Calculated properties

magnesium mercury zinc sulfide (Mg$_2$Hg$_3$ZnS$_6$) in P3m1 (at a pressure of 2 GPa) was studied in r2SCAN, where its atomic volume equals 23.1 Å³/atom.
lanthanum niobium antimonide (La$_3$NbSb$_5$) in P6$_3$/mcm was studied in PET-OMat-S (machine-learned potential), where its formation energy equals -0.92 eV/atom.
Within PBEsol, CaHgPH in R$\bar{3}$m is found to have a density ρ of 6.211 g/cc, a ⟨d$_{NN}$⟩ of 2.262 Å, an a-axis length of 4.230 Å and a mean radius of the first coordination shell around the mercury site of 1.883 Å.
Within r2SCAN, potassium aluminum phosphide (K$_3$AlP$_2$) in C2/c is found to have an average of the 2 shortest interatomic distances from the Al site of 2.171 Å.
Within PBEsol, MgZnSn2P4O16 in C2/m (+3% biaxial strain in the (001) plane) is found to have an effective mass of electrons of 0.47 m_0.
Within PBEsol, intermetallic Hf$_2$RhZn$_3$ in P4mm (cell parameters taken from Hf$_2$RhAu$_3$) is found to have a computed band gap of 0.00 eV.
intermetallic Ti$_3$Pt$_4$Bi$_4$ in I$\bar{4}$2m (under biaxial strain of +1% in the (100) plane) was studied in PET-OMAD-S (machine-learned potential), where its energy difference ΔE with respect to the unstrained lattice equals 1.610 meV/atom and its direction-averaged in-plane stress σ$_{ip}$ (positive for tension) equals 1.164 GPa.
intermetallic Ta$_5$Cr$_2$ in R$\bar{3}$m (under biaxial strain of -1.5% in the (0001) plane) was studied in PBEsol+DMFT, where its largest lasting magnetic moment of any d shell in the paramagnetic regime equals 0.308 Bohr magnetons, its largest instantaneous d-shell magnetic moment equals 1.914 Bohr magnetons and its quasiparticle mass renormalization equals 1.141.
niobium zirconium nitride (NbZrN$_2$) in C2/m was studied in r2SCAN, where its average of the 6 shortest interatomic distances from the Nb site equals 2.246 Å.
Within N12, BaTaCoO6 in P312 (spins parallel) is found to have an atomic volume of 14.3 Å³/atom.
Within HSE06, ordered RhAsTe$_{0.75}$Se$_{0.25}$ in R3 is found to have a density ρ of 8.571 g/cc, a ⟨d$_{NN}$⟩ of 2.501 Å, an a-axis length of 8.606 Å, a cell length c of 10.63 Å and an average of the 6 shortest interatomic distances from the Rh site of 2.540 Å.
C$_6$H$_{14}$Cl$_4$CoAs$_2$ in P2$_1$/c was studied in rVV10, where its largest local magnetic moment (spin contribution) equals 2.415 Bohr magnetons.
stannite Cu$_2$ZnSiS$_4$ (under biaxial strain of -1.6% in the (110) plane) was studied in r2SCAN, where its strong optical absorption onset E$_{onset}$ at 10 μm⁻¹ equals 3.065 eV, its reflectivity R(λ = 589 nm) equals 23.76 %, its 589 nm refractive index equals 2.901, its imaginary refractive index (589 nm) equals 0.062, its 193 nm refractive index equals 2.355 and its imaginary refractive index (193 nm) equals 1.540.
Within HSE06, AlB$_2$N$_3$ in P6$_3$/m is found to have a computed minimum vertical band gap of 4.164 eV and a hole effective mass m$_h$* harmonically averaged over directions of 1.184 m_0.
Within PBEsol, CoPt$_3$GeSi$_3$ in Pm (under biaxial strain of -0.8% in the (010) plane) is found to have a mean density of states in a window of roughly ±0.2 eV centred on E$_F$ of 0.275 states/eV per atom, an energy difference ΔE with respect to the unstrained lattice of 1.365 meV/atom and a direction-averaged in-plane stress σ$_{ip}$ (positive for tension) of -1.946 GPa.
Within PBEsol+DMFT, SrPdCuAsSb in P4/nmm is found to have a largest lasting magnetic moment of any d shell in the paramagnetic regime of 0.019 Bohr magnetons, a largest instantaneous d-shell magnetic moment of 0.666 Bohr magnetons and a quasiparticle mass renormalization of 1.012.
Within HSE06+D3(BJ), oxammite (C$_2$H$_{10}$N$_2$O$_5$) (at a pressure of 2 GPa) (remark: without LO-TO splitting) is found to have a maximum zone-center phonon frequency (no LO-TO splitting) of 3407 1/cm.
intermetallic Lu$_5$Ru$_4$In in P4/mmm was studied in PBEsol (remark: without LO-TO splitting), where its maximum zone-center phonon frequency (no LO-TO splitting) equals 168 1/cm.
Within revTPSS, intermetallic NbPt$_2$Al$_5$ in I4/mmm (remark: doubtful: it includes the strain energy of another functional's geometry) is found to have a formation energy of -0.63 eV/atom.
vanadium molybdenum oxide (V$_2$MoO$_8$) in C2/m (at a pressure of 4 GPa) was studied in r2SCAN+SOC (remark: doubtful: the gap is so narrow that the bands may be crossed or inverted), where its computed band gap equals 0.10 eV.
iron nickel germanide (FeNi$_2$Ge) in Fm$\bar{3}$m was studied in LDA, where its magnetic moment equals 0.71 μB/atom.
ordered In$_{0.5}$Al$_{0.5}$P$_{0.5}$Sb$_{0.5}$ in P2$_1$/m (under biaxial strain of -2% in the (001) plane) was studied in HSE12s (remark: doubtful), where its energy difference ΔE with respect to the unstrained lattice equals 6.795 meV/atom.
intermetallic La$_4$Al$_3$Cd in C2/m was studied in PBEsol, where its minimum optical phonon frequency ω$_{min}$ at the Γ point (imaginary modes negative) equals 55.45 1/cm.
Within HSE06, Pb$_3$ZnSSe$_3$ in Amm2 is found to have a first-shell Pb bond distance (max.) of 3.408 Å.